Calculated properties

| formula | symmetry | system | functional | remark | result |
|---|---|---|---|---|---|
| BaS4O13 | C2/c | holes | r²SCAN + spin-orbit coupling | The holes are so heavy that they may hop rather than move in bands, which the calculation assumes | Seebeck coefficient at 900 K (doping 1e+18 per cm³) 831 μV/K; Seebeck coefficient at 900 K (doping 1e+19 per cm³) 633 μV/K; Seebeck coefficient at 900 K (doping 1e+20 per cm³) 434 μV/K; Seebeck coefficient at 900 K (doping 1e+21 per cm³) 233 μV/K |
| rhombohedral ordered MgSe0.5S0.5 | R-3m | - | r2SCAN | - | rms displacement along one axis at 298 K (Mg) 0.100 Å; rms displacement along one axis at 298 K (Se) 0.083 Å; rms displacement along one axis at 298 K (S) 0.085 Å |
| Bi2Ge2Se5 | P-3m1 | holes | r²SCAN + spin-orbit coupling | The undoped crystal's own electrons and holes change the coefficient by 10 μV/K or more up to 10¹⁹ per cm³ at 600 K and up to 10²⁰ at 900 K, and the second set's often at heavier doping and lower temperature too. Those values hang on the gap, and on giving electrons and holes the same relaxation time. r2SCAN usually makes a gap too narrow. HSE06 gives these bands a gap of 0.39 eV | Seebeck coefficient at 600 K (doping 1e+18 per cm³) 159 μV/K; Seebeck coefficient at 600 K (doping 1e+19 per cm³) 374 μV/K; Seebeck coefficient at 600 K (doping 1e+20 per cm³) 256 μV/K; Seebeck coefficient at 600 K (doping 1e+21 per cm³) 107 μV/K |
| monoclinic Ba2LaSbO6 | C2/m | - | r2SCAN | - | mean phonon frequency (Ba) 91 cm-1; mean phonon frequency (La) 154 cm-1; mean phonon frequency (Sb) 243 cm-1; mean phonon frequency (O) 364 cm-1 |